Simulation summary

formula; space group; system; method; result
magnesium germanium nitride (MgGeN2); P3m1, trigonal; neutral O_i center, +2% biaxial strain in the (0001) plane of the ordered structure, 36-atom supercell, referenced to the pure elements; SevenNet-0+D3(BJ) (machine-learned potential); formation enthalpy -0.14 eV
W7Mo; P-4m2; Zr substituting for W (site 2 of 3), 7.14% Zr; DFT-PBEsol; "unit-cell parameter a 5.071 angstrom; unit-cell edge length c 5.035 angstrom; mean dopant-site bond length (CN = 14) 2.961 angstrom; change in average atomic volume 1.599 %"